Calculated properties

| Crystal | Symmetry | Method | Bulk modulus K [GPa] |
|---|---|---|---|
| N2 Ta1 Ti1 | #123 | r²SCAN | 327 |